Simulation summary

Ti2HfN3 (space group P-3m1) | LAK | density of states N(E) averaged over approximately E_F ± 0.4 eV: 0.363 states/eV per atom
triiron silicide (Fe3Si) (space group Fm-3m), As-on-Si substitution (AsSi), 1 in 8 | GGA-PBE | density of states N(E) averaged over approximately E_F ± 0.4 eV: 0.795 states/eV per atom | total magnetic moment per cell: 35.06 Bohr magnetons | largest on-site spin moment: 2.389 Bohr magnetons
ordered Ta0.5Nb0.5N (space group Imm2), neutral Ta-site vacancy (VTa), 32-atom cell | r2SCAN+rVV10 | density of states N(E) averaged over approximately E_F ± 0.4 eV: 0.194 states/eV per atom
PtSTe (space group P3m1), Cl-on-Te substitution (ClTe), 1 in 9 | GGA-PBE (remark: doubtful: it relaxed to a cell whose proportions differ from the given one's by over 8%) | density of states N(E) averaged over approximately E_F ± 0.4 eV: 0.314 states/eV per atom